{"formula": "InSb", "sg": "No. 216", "case": "at the lattice parameters of GaSb", "xc": "PBE", "mean distance to the nearest neighbour [Å]": 2.689, "mean distance from the In site to its 4 nearest neighbours [Å]": 2.689}